Computed values

Compound & Symmetry & Case & Theory & Remark & Surface energy [J/m²] \\
\hline
K$_2$Zn$_5$As$_4$(010) surface & Cmcm & - & r2SCAN+rVV10 & - & 0.6 \\
Cu$_4$TiTe$_4$(100) surface & P$\bar{4}$3m & - & r2SCAN+rVV10 & may be polar & 1.1 \\
Fe$_6$Co(01$\bar{1}$5) surface & R$\bar{3}$m & - & r2SCAN meta-GGA & - & 2.6 \\
BaGeTeO6 & P-6c2 & (10-12) surface & r2SCAN+rVV10 & may be polar & 1.1 \\